DFT-PBE predicts that YNaF$_4$ in P3, no. 143 has an average volume per atom of 12.6 Å3/atom. r²SCAN+rVV10 predicts that BePdF6 in P-1 has an average volume per atom of 11.2 Å3/atom.